Computed values

The reaction OH(surface) + HBr(g) → Br(surface) + H2O(g) on hydroxylated β-Ga2O3(010), with 5.8 terminal OH and 5.8 bridging OH per nm², after replacing 5.8 OH per nm² by Br (1.37 nm² cell) was studied in RPBE//r2SCAN+rVV10 (remark: not checked against measurements), where its mean reaction energy between zero coverage and this coverage equals -0.34 eV and its interval-averaged reaction energy (coverage from 2.9/nm² to the current coverage) equals -0.10 eV.

Within ωB97X-D3(BJ), the gas-phase protolysis ScCp3 + HI → ScCp2I + CpH is found to have a d(Sc-C) for the reacting bond of reactant 1 of 2.51 Å, a Mayer's bond order for the reacting scandium-carbon bond in the first-listed reactant of 1.66, a Hirshfeld charge of Sc in the first reactant of 0.43 e, a second reactant's reacting H–I bond length of 1.61 Å and a Mayer's bond order for the reacting hydrogen-iodine bond in the second-listed reactant of 0.99.

Within r2SCAN+rVV10, a single Ru adatom on Co(0001) with Ti in a quarter of its top layer (remark: this method missed its lab check on metal adatoms; the added element's arrangement is assumed) is found to have an energy change on adsorbing an isolated atom on the surface (negative if bound) of -5.625 eV.

the RuAl(110)/TiN(111)/RuAl(110) sandwich with CsCl-type RuAl and 7 atomic planes of Ti-terminated rock-salt TiN (stack listed bottom to top, 6:10:6 surface unit cells, maximum strain 1.6%, twist between close-packed rows of successive crystals 19° then 19°) was studied in RPBE (remark: the same calculation in r2SCAN missed its lab check; an idealized interface), where its work of adhesion between the TiN and the upper RuAl equals 4.04 J/m2.

Substitutional Pt in diamond cubic Si (space group Fd-3m) (net magnetization 0 μB (q = +2), 1 μB (q = +1)) was studied in DD-r2SCAN (remark: from an extrapolated curve; such barriers missed their lab check, and real ones can be far lower), where its classical electron-capture energy barrier from the crossing of the configuration-coordinate curves, initial charge +2 equals 2.04 eV.

An In atom (bonded to 4 O at 2.07 to 2.29 Å and 1 N at 2.14 Å; bonded to the added N; 1.1 Å into the amorphous InGaZnO4 from the interface) at an O vacancy with added N (charge -1; 2.5 Å into the amorphous InGaZnO4 from the interface) in a stack of bilayer of a-Al2O3 on top of a-InGaZnO4 was studied in PBEsol ΔSCF on HSE06 geometries (remark: atoms' shifts narrowly missed their lab check; one small model of the interface; includes a wider rearrangement of the stack), where its ΔEB(In 3d) referenced to the average line position inside the a-InGaZnO4 layer without the defect equals 0.01 eV, its ΔE_init(In 3d) relative to the mean binding energy inside defect-free a-InGaZnO4 equals 0.01 eV and its final-state contribution to the In 3d core-level shift relative to the mean line inside defect-free amorphous InGaZnO4 equals 0.00 eV.

Within rev-vdW-DF2, one Cl atom filling a single Co vacancy 0.7 Å beneath the Si-terminated (111) facet of CoSi2 (remark: this method missed its lab check on pure metals; the thin clean slab is slightly more stable with its upper planes slid; metastable, as the impurity lies over 1 eV lower away from the site) is found to have an energy to replace cobalt with chlorine, using ferromagnetic solid cobalt and gas-phase HCl minus ½ H2 as reservoirs of 2.81 eV and a segregation energy relative to the equivalent site 3.8 Å below the surface (negative if this site is favored) of -0.88 eV.

Within G0W0 from r2SCAN + r2SCAN relaxation energies, interstitial Au in ZrO2 (space group Pca21) (remark: a lower state may be missing; spin-orbit coupling matters here, and is left out; less sure for a partly filled d or f shell; the carriers may be the host's own; the host's gap may be too narrow; the guest may have taken a host atom's site; not converged with the cell's size; not checked against measurements) is found to have a charge-state transition level (1+/1−) referenced to the VBM of 3.25 eV.